Simulation summary

Compound & System & Functional & Remark & Electron affinity (from the bulk band edge, mean of both faces) [eV] \\
\hline
freestanding AlN thin film with (11$\bar{2}$0) orientation and 10 cation layers derived from the wurtzite structure (P63mc) & each surface carrying 1 added HCl per 27 Å² & r2SCAN+rVV10 & not checked against measurements; sensitive to the arrangement of H; the k-mesh can miss a band edge & 2.79 \\